[Boltzmann equation in r2SCAN+U] trigonal CuBe₃AlO₅ (P3m1), temperature: 300, grain: 20: average lattice thermal conductivity at 300 K from the Boltzmann transport equation with r2SCAN+U = 88.97 W/m·K, lattice thermal conductivity along the least conductive direction at 300 K (BTE, r2SCAN+U) = 34.42 W/m·K, ratio of maximum to minimum directional lattice thermal conductivity at 300 K from the Boltzmann transport equation with r2SCAN+U = 3.38, mean fractional linewidth ⟨Γ/ω⟩ at T = 300 K from the r2SCAN+U phonon Boltzmann equation = 0.64 %, κC/(κP + κC) at T = 300 K (r2SCAN+U phonon BTE) = 0.19 %, average κ_lat (r2SCAN+U, 300 K, grain size 20 nm) = 23.4 W/m·K
[Boltzmann equation in r2SCAN+U] tetragonal BaCu₂O₄ (P4/mnc), temperature: 300: average lattice thermal conductivity at 300 K from the Boltzmann transport equation with r2SCAN+U = 11.31 W/m·K, lattice thermal conductivity κl along the lowest-conductivity direction, calculated with r²SCAN+U at 300 K = 3.22 W/m·K, lattice thermal conductivity anisotropy κ_max/κ_min at 300 K (r2SCAN+U) = 8.5, average frequency-normalised phonon broadening at 300 K at the r2SCAN+U level = 2.2 %, κC/(κP + κC) at T = 300 K (r2SCAN+U phonon BTE) = 4.95 %